| crystal | symmetry | method | remark | highest optical phonon frequency at Γ [1/cm] |
|---|---|---|---|---|
| Ca2MnI6 | P-31m | r²SCAN+rVV10 | without LO-TO splitting | 201 |